the gas-phase protolysis HfH2Cl2 + H2 → HfH3Cl + HCl
functional: collision-limit rate theory on PW6B95-D3(BJ)//ωB97X-D3(BJ)
remark: the same calculation in ωB97M-V missed its lab check on rates; no saddle was found, and the real rate may be far lower
decadic logarithm of an upper limit on the reaction rate constant in cm³ per molecule per second at 100 °C in the high-pressure limit: -37.8
decadic logarithm of an upper limit on the reaction rate constant in cm³ per molecule per second at 200 °C in the high-pressure limit: -31.5
decadic logarithm of an upper limit on the reaction rate constant in cm³ per molecule per second at 300 °C in the high-pressure limit: -27.4
decadic logarithm of an upper limit on the reaction rate constant in cm³ per molecule per second at 400 °C in the high-pressure limit: -24.6

Ta impurity at the Σ9 (221)[1-10] symmetric tilt grain boundary in face-centered cubic Rh, solute on the Rh site 1.7 Å away from the interface plane, boundary area of 0.87 nm² per solute atom
functional: DFT-r2SCAN
remark: this method missed its lab check
segregation energy ΔE_seg from a bulk Rh substitutional site (negative if bound): 0.16 eV

AlF3, lattice F atom given an initial recoil energy, α-AlF3, CN = 2 (Al), 176 atoms, 0 K, knock-on ~3° from [0001], 54° from the closest bond, miss distance 0.8 Å to the F atom 4.1 Å in front, one MD run with 15.7 eV PKA energy
functional: r2SCAN molecular dynamics
potential energy increase ΔU with respect to the ideal lattice after 31.26 fs: 8.53 eV
potential energy increase ΔU with respect to the ideal lattice after 46.49 fs: 11.74 eV
potential energy increase ΔU with respect to the ideal lattice after 69.68 fs: 10.47 eV
potential energy increase ΔU with respect to the ideal lattice after 103.62 fs: 10.13 eV
potential energy increase ΔU with respect to the ideal lattice after 152.16 fs: 9.42 eV

reaction Ru(acac)3* → Ru(CH3C(O)CC(CH3)O)(acac)2* + H* on Al-terminated RuAl(100) precovered with 2.5 CH3 per nm², 1.61 nm² cell, acac: acetylacetonate
functional: harmonic transition-state theory on rev-vdW-DF2
remark: this method missed its lab check on clean surfaces' barriers; any barrier to entering the layer is left out; may be too fast, as any rise to the separated fragments isn't counted
common logarithm of the reaction probability per surface collision from the gas phase at 300 °C, layer blocking not included: 0.0

gas-phase formation of GaH2(CH3) and CH4 from GaH(CH3)2 and H2 by protonolysis
functional: transition-state theory with Eckart tunneling on ωB97M-V//ωB97X-D3(BJ)
remark: this method missed its lab check on rates
log₁₀ reaction probability per collision (100 °C, high-pressure limit): -21.6
log₁₀ reaction probability per collision (200 °C, high-pressure limit): -17.9
log₁₀ reaction probability per collision (300 °C, high-pressure limit): -15.4
log₁₀ reaction probability per collision (400 °C, high-pressure limit): -13.6

Al (Fm-3m), cleavage through a sheet of interstitial B in the (111) plane, 3.63 B per nm² or 1 per 4 primitive cells of the plane, neutral cell, cut between atomic planes 2.30 Å apart, with B on the relaxed surface after cleaving
functional: DFT-r2SCAN
Bader charge on B: -3.61 e
nearest B–Al separation: 2.128 Å
B height above the topmost host atom: -1.36 Å

amorphous In-Ga-Zn oxide (In:Ga:Zn = 1:2:1), In atom (neighbours O at 2.07, 2.14, 2.14, 2.17, 2.23 and 2.57 Å; nearest metal Ga at 2.94 Å; 5.16 Å from the defect) at an O vacancy holding one H (charge 0; as H on metal; the missing O was bonded to 1 In, 1 Ga and 1 Zn; nearest metals Ga at 1.8 Å, Zn at 2.2 Å, In at 2.5 Å, Zn at 3.2 Å and Ga at 3.2 Å)
functional: DFT-r2SCAN
remark: a learned potential made the glass; this form is never the stable one in HSE06
s contribution to the local spin moment in the PAW sphere: 0.003 electrons
spin-up minus spin-down p occupancy of the atom's PAW sphere: 0.001 electrons
d contribution to the atomic spin moment inside the PAW sphere: 0.000 electrons

gaseous ScCl2(NHtBu), name: (tert-butylamido)dichloroscandium
functional: ωB97M-V//ωB97X-D3(BJ)
contribution of nitrogen 2p atomic orbitals to the molecular orbital that loses an electron on vertical ionization: 70 %
contribution of scandium 3d atomic orbitals to the molecular orbital that loses an electron on vertical ionization: 12 %
contribution of carbon 2p atomic orbitals to the molecular orbital that loses an electron on vertical ionization: 11 %
residual weight of the vertically ionized orbital after projecting out the occupied free-atom shells: 4 %
rms radius of the hole orbital for vertical ionization: 1.5 Å

quartz (SiO2) (#154), P-H pair (P_Si–H_i), spin magnetic moments of 1 and 0 μB in charge states +1 and 0, respectively, metastable in charge state 0
functional: HISS
remark: it has rearranged away from the named sites; one charge is never the lowest (negative U)
configuration coordinate displacement ΔQ for the +1/0 transition: 3.15 amu^½ Å
peak atomic displacement for the +1/0 charge-state pair: 0.74 Å

a single Pd adatom at a B step (with a triangular microfacet) of Zn(0001)
functional: RPBE
remark: the same calculation in r2SCAN+rVV10 missed its lab check on metal adatoms; a lower site may have been missed; the adatom is metastable, as it's lower once it enters or rearranges the surface
atomic adsorption energy at the ascending step edge, relative to the free atom (negative if bound): -3.468 eV

bond-breaking step MoO2Br2* → MoO2Br* + bromine adatom on molybdenum (321) with a preadsorbed CO density of 7.2 nm⁻², periodic surface cell of 1.11 square nanometres
functional: rev-vdW-DF2
remark: this method missed its lab check on clean surfaces' barriers; the layer rearranges into a higher form than its reference, and a lower one may exist; it may split as it lands; the saddle has no imaginary mode on a rigid slab
activation energy (Ea) relative to the adsorbed reactant state: 0.53 eV

AlN (P63mc), interstitial Be at the threading edge (a-type) dislocation, Burgers vector 1/3⟨11-20⟩, line along [0001], glide plane (1-100), core structure: 4 ring, one defect per 10.0 Å of line
functional: HSE06 on r2SCAN geometries
remark: the same calculation in r2SCAN missed its lab check in Si; the clean core has a lower form, which was corrected for
Eb to the dislocation (Eb > 0 attractive), EF at midgap, q_core = 0, q_bulk = +2: 4.07 eV
dislocation binding energy of the defect with charge +2, positive if attractive: 2.47 eV
dislocation binding energy of the defect with charge +1, positive if attractive: 4.20 eV
dislocation binding energy of the defect with charge 0, positive if attractive: 6.48 eV

6-atom Nb cluster on clean Si(100), p(2×2) asymmetric-dimer reconstruction, most stable cluster geometry obtained, surface reaction not included
functional: rev-vdW-DF2
remark: the same calculation in r2SCAN+rVV10 missed its lab check; an atom lies within the surface; the intact adatom is only metastable; rests on an intact structure that is metastable against reacting with the surface; the flat form isn't level
binding energy per atom relative to isolated adatoms (positive = bound): 0.52 eV

amorphous In-Zn-O with In:Zn = 2:1, O atom (bonded to 3 In and 1 Zn; 3.04 Å from the defect) at interstitial H (charge -1; as H on metal; nearest metals Zn at 1.7 Å, In at 2.0 Å, Zn at 2.5 Å, In at 3.1 Å and In at 3.3 Å)
functional: DFT-r2SCAN
remark: such values missed their lab check; a learned potential made the glass; usually not the lowest form at this charge; includes a lasting rearrangement of the glass
oxygen-17 quadrupolar coupling C_Q: 1.64 MHz
ηQ: 0.12

baddeleyite (ZrO2), Mg-Y pair (Mg_Zr–Y_Zr), charge -1, atom: Y with 7 O at 2.18 to 2.86 Å, part of the defect
functional: r2SCAN ΔSCF
remark: such values missed their lab check, which had only other elements
Y 3d core-level binding energy shift relative to substitutional Y on the Zr site in charge state -1: 0.29 eV
initial-state component of the Y 3d XPS chemical shift, referenced to yttrium substituting for zirconium in the -1 charge state: 0.32 eV
final-state contribution to the Y 3d core-level shift relative to Y on the Zr site in charge state -1: -0.03 eV

the gas-phase reaction Mo(CO)5(NCMe) → Mo(CO)4(NCMe) + CO, NCMe: acetonitrile
functional: a collision-limit estimate on CCSD(T)//PBE0-D3(BJ)
remark: not checked against measurements
log10(k∞,max/s⁻¹) at 200 °C: 2.1
log10(k∞,max/s⁻¹) at 300 °C: 5.0
log10(k∞,max/s⁻¹) at 400 °C: 6.9